compound & space group & system & functional & remark & result \\
\hline
zinc-blende GeSi & - & point defect B(i), ordered model, charge +1, no free-carrier scattering, 1e20 defects/cm³ & PBEsol (partly with r2SCAN force constants) + T-matrix and Boltzmann transport & the same calculation in r2SCAN missed its lab check on dopants that give free carriers; from a small supercell, whose images affect the defect strongly; the real, disordered material conducts heat much less well & lattice thermal conductivity κL at 300 K with the defect modeled as a massless force-constant perturbation 71.4 W/m·K \\
plasma-free, thermal ALD of MnP-type RhSi on its own Si-terminated (011) face (indexed with b < a < c), dosing RhF6 before SiH2I2 & - & doses: 10 Pa for 2 s then 100 Pa for 10 s, with 5 s purges & a mean-field microkinetic model on optB88-vdW//rev-vdW-DF2 (worse than guessing on published processes) & this model missed its lab check; some by-products' volatility is assumed; saturation is unsure, as dense layers rebuild the surface; self-limited growth; the amount may depend on the film's assumed reach & net growth per cycle (GPC) of Rh at 400 °C 10 atoms/nm²; net growth per cycle (GPC) of Si at 400 °C 14 atoms/nm² \\
the gas-phase protolysis Pt(CH3)3Cp + HCl → Pt(CH3)2CpCl + CH4 & - & - & PW6B95-D3(BJ)//ωB97X-D3(BJ) & the same calculation in ωB97M-V missed its lab check on transition metals' reaction enthalpies & H(products) − H(reactants) at 298 K -76.9 kJ mol⁻¹ \\
Ru substituted for Al at the (211) twin boundary of θ-phase CuAl2 & - & substituting on the most compressed Al site, one solute atom per 0.74 nm² & r²SCAN & not checked against measurements & segregation energy E_seg (zero: solute substituting in bulk CuAl2, negative: bound) -0.85 eV \\
ZnInGaO4 & R3m & Cd on Ga's site & DD-RSH-CAM & a lower state may be missing; this method missed its lab check on levels & PL FWHM (300 K, electron capture, initial charge 0) 0.64 eV \\
NbC & Fm-3m & Al migration by the vacancy mechanism, on C's site, paired with a vacancy of C & r²SCAN & - & aluminum Bader net charge in the minimum-energy state 0.42 e; m_Al, lowest-energy state 0.0 μB; relaxation volume Ω_rel of the lowest-energy state 11.1 Å^3; shortest Al-Nb distance in the lowest-energy state 2.44 Å; shortest Al-C distance in the lowest-energy state 3.17 Å \\
MeNH2 adsorbed on bare W(110) & - & coverage 0.88 per nm², intact & vdW-DF2 & - & d_min(N_ads-W_surf) 2.38 Å \\
V_O–N complex near the a-HfO2/a-InGa3Zn2O8 interface & - & 2.5 Å into the amorphous InGa3Zn2O8 from interface 1 & TASK & one site in one model; shallow levels aren't counted; includes a wider rearrangement of the stack; its depth differs with its charge & stable charge state at the a-InGa3Zn2O8 VBM 4 e; q(EF = E_CBM), a-InGa3Zn2O8 -1 e \\